1. Cu2AgPt (space group I4/mmm): EAM (force field) (remark: doubtful: it relaxed to a cell whose proportions differ from the given one's by over 8%) bulk modulus 142 GPa
2. Sn3In5Au4 (space group R3m): SevenNet-0 (machine-learned potential) bulk modulus 48 GPa
3. Al2BaPo4 (space group I422): PET-MAD-S 1.6 (machine-learned potential) bulk modulus 22 GPa
4. AuPO4 (space group I-4): DFT-r2SCAN bulk modulus 68 GPa